DFT results

r2SCAN gives an Mo atom inserted into amorphous SiOCN containing 11% H (charge: +1, configurational average over supercells) (remark: not checked against measurements; the glass is a bond-switching model; an electronic state is unsure; a lower path may be missing) a barrier to migrate 10 Å from its lowest site of 2.02 eV.
r²SCAN+rVV10 on r²SCAN geometries predicts that an added cobalt atom in borosilicate glass with B:Si = 4:15 (charge: 0, configurational average over supercells) (remark: not checked against measurements; the glass is a bond-switching model; an electronic state is unsure) has a barrier to migrate 10 Å from its lowest site of 1.24 eV.
PBEsol on r²SCAN geometries predicts that an extra Cu atom in low-density amorphous SiO2 (charge: 0, configurational average over supercells) (remark: not checked against measurements; the glass is a bond-switching model) has a barrier to migrate 10 Å from its lowest site of 0.54 eV.
DD-PBE0 on r²SCAN geometries predicts that a single Bi impurity atom in fluorosilicate glass (FSG) (SiOF) with 7% F (charge: 0, configurational average over supercells) (remark: not checked against measurements; the glass is a bond-switching model) has a barrier to migrate 10 Å from its lowest site of 2.18 eV.
DD-PBE0 on r²SCAN geometries gives an extra In atom in organosilicate glass (SiCOH) with one methyl group to each Si (charge +1, mean over cells) (remark: not checked against measurements; the glass is a bond-switching model) a barrier to migrate 10 Å from its lowest site of 0.83 eV.
HSE06 on r²SCAN geometries predicts that an extra K atom in porous organosilicate glass (SiCOH) with two methyl groups to three Si (charge 0, mean over cells) (remark: not checked against measurements; the glass is a bond-switching model; charge or spin leaves the guest in some cells) has a barrier to migrate 10 Å from its lowest site of 0.32 eV.
DD-PBE0 on r²SCAN geometries gives interstitial Cu in amorphous SrTiO3 (charge: +2, configurational average over supercells) (remark: not checked against measurements; a learned potential made the glass) a barrier to migrate 10 Å from its lowest site of 2.22 eV.
r²SCAN+rVV10 on r²SCAN geometries gives one excess Zn atom in methyl-terminated silicate glass (SiCOH) having 2 methyl groups per 3 Si atoms (charge: 0, configurational average over supercells) (remark: not checked against measurements; the glass is a bond-switching model; a lower path may be missing) a barrier to migrate 10 Å from its lowest site of 1.04 eV.